Computed values

(110)-oriented tetragonal AuFePd2 surface (space group P4/mmm, no. 123), 5.9 Å thick film
functional: r²SCAN
net magnetic moment μ: 1.02 μB per atom

triclinic ordered Cu2HgGeTe3.5S0.5 (space group P1, no. 1)
functional: WC
remark: doubtful: it includes the strain energy of another functional's geometry
mixing enthalpy with respect to Pmn21 Cu2HgGeS4 and Pmn21 Cu2HgGeTe4: 11.52 meV per atom